crystal  case  functional  remark  result
clean Ge(001)-2×1  reaction Sb (adatom) + Ge (top layer) → Sb (top layer) + Ge (adatom) (an adatom's exchange into the top layer), 2.56 nm² cell  rev-vdW-DF2//r2SCAN+rVV10  not checked against measurements  reaction energy -0.31 eV
the reaction WBr* → W* + Br* on W(110)  -  optB88-vdW//rev-vdW-DF2  this method puts whole depositions too far uphill  reaction energy (each species adsorbed separately) -0.12 eV
a-Ta$_2$O$_5$ slab with 4.7 surface OH per nm²  reaction O-H* + MoF6 → O-MoF5* + HF, 1.27 nm² cell  ωB97M-V//r2SCAN+rVV10  not checked against measurements; one patch of a glass that a learned potential made; other bonds change too; the slab has a lower form  reaction energy (from the separated reactants to the adsorbed products) -1.85 eV; reaction energy (from the separated reactants to the separated products) -1.39 eV; desorption energy of the gaseous product 0.47 eV
decomposition of adsorbed TiH(NH$_2$)F to adsorbed TiHF and adsorbed NH$_2$ on N/Ti-terminated TiN(100)  -  RPBE//rev-vdW-DF2  this method puts whole depositions too far uphill  reaction energy (each species adsorbed separately) 1.34 eV